Computed values

When the reaction MoO2Cl2 → MoOCl2* + O* (dissociative adsorption) on W(110) surface, no adsorbates or surface termination groups (1.13 nm² cell) is calculated with rev-vdW-DF2//r2SCAN+rVV10 (remark: not checked against measurements), the adsorption energy before reaction (negative if bound) is -4.60 eV.